formula & case & functional & result \\
\hline
transition state of the gas-phase ligand exchange Ir(acac)3 + AlH3 → IrH(acac)2 + AlH2(acac) & singlet path; acac: acetylacetonate & ωB97X-D3(BJ) & absolute value of the imaginary frequency 110 1/cm; r_Ir–Al (extra reactant–reactant bond) 2.69 Å; Mayer bond order of the additional Ir–Al bond between the two reactants 0.37; r_C–Al (extra reactant–reactant bond) 2.07 Å; Mayer bond order of the additional C–Al bond between the two reactants 0.69; sum of Hirshfeld atomic charges Σq over the fragment from reactant 1 0.15 e \\
transition state of the gas-phase reaction MoCp2 + Si(OH)(NH2)3 → MoH(OSi(NH2)3)Cp2 & singlet path; second reactant: a molecular model of a silanol on nitride; surface modeled: silicon nitride & ωB97X-D3(BJ) & absolute value of the imaginary frequency 1332 1/cm; sum of Hirshfeld atomic charges Σq over the fragment from reactant 1 0.14 e \\
transition state of the gas-phase ligand metathesis of InCl3 with SiH2I2 yielding InCl2I and SiH2ClI & singlet path & ωB97X-D3(BJ) & absolute value of the imaginary frequency 130 1/cm; sum of Hirshfeld atomic charges Σq over the fragment from reactant 1 -0.09 e \\
gas-phase addition TS for VOCl3 + BCl3 → V(BCl2O)Cl4 & singlet path, step 1 of 2 & ωB97X-D3(BJ) & absolute value of the imaginary frequency 23 1/cm; sum of Hirshfeld atomic charges Σq over the fragment from reactant 1 0.08 e \\
the transition state of the gas-phase protolysis Ti(NH2)2CpCl + NH3 → Ti(NH2)3Cp + HCl & singlet path & ωB97X-D3(BJ) & absolute value of the imaginary frequency 116 1/cm; sum of Hirshfeld atomic charges Σq over the fragment from reactant 1 0.04 e \\
the transition state of the gas-phase oxidative addition RhCl3 + H2O → RhH(OH)Cl3 & triplet path & ωB97X-D3(BJ) & absolute value of the imaginary frequency 957 1/cm; sum of Hirshfeld atomic charges Σq over the fragment from reactant 1 -0.01 e; net spin population on the first reactant fragment 1.71 \\
the third transition state in the aqueous cleavage of the Sn-O bond of Sn(OH)3-OSn(OH)3 (a cluster model of SnO2) by HF2⁻ & 3 further explicit waters, etchant at 1 mol/L, a path on which the metal first binds the new group; at this point: Sn-O breaks & B3LYP-D4/C-PCM & absolute value of the imaginary frequency 55 1/cm \\
GeCl4 + HBr → GeBrCl3 + HCl protolysis transition state in the gas phase & singlet path & ωB97X-D3(BJ) & absolute value of the imaginary frequency 488 1/cm; sum of Hirshfeld atomic charges Σq over the fragment from reactant 1 0.02 e \\